Simulation summary

Mo(110)/m-HfO2(010)/Mo(110) (+5.6 O/nm²), H on O's site (1.8 Å into the monoclinic HfO2(010) from the electrode's outer plane; nearest its centre are H at 0.0 Å, Mo at 1.8 Å and Hf at 2.1 Å) in a stack / PBEsol on r2SCAN geometries (remark: atoms' shifts narrowly missed their lab check; one small model of the interface) / initial-state Mo 3d binding-energy shift caused by the defect (one atom 1.8 Å from the defect's centre): -0.26 eV / initial-state Hf 4f binding-energy shift caused by the defect (one atom 2.1 Å from the defect's centre): 0.09 eV / initial-state Hf 4f binding-energy shift caused by the defect (one atom 2.2 Å from the defect's centre): 0.34 eV / initial-state O 1s binding-energy shift caused by the defect (one atom 2.4 Å from the defect's centre): 0.29 eV / initial-state O 1s binding-energy shift caused by the defect (one atom 2.6 Å from the defect's centre): 0.07 eV / initial-state O 1s binding-energy shift caused by the defect (one atom 2.8 Å from the defect's centre): 0.16 eV
metal-insulator-metal stack (amorphous Al2O3, Mo(110) electrodes, O excess of 6.2 atoms/nm²), La on Mo's site (0.6 Å outside the electrode's outer plane; nearest its centre are La at 0.0 Å, O at 2.3 Å and O at 2.4 Å) in a stack / PBEsol on r2SCAN geometries (remark: atoms' shifts narrowly missed their lab check; one small model of the interface; the stack has a lower, rebuilt form) / initial-state Mo 3d binding-energy shift caused by the defect (one atom 3.4 Å from the defect's centre): -0.12 eV / initial-state Mo 3d binding-energy shift caused by the defect (one atom 3.5 Å from the defect's centre): -0.02 eV / initial-state Mo 3d binding-energy shift caused by the defect (one atom 3.6 Å from the defect's centre): -0.02 eV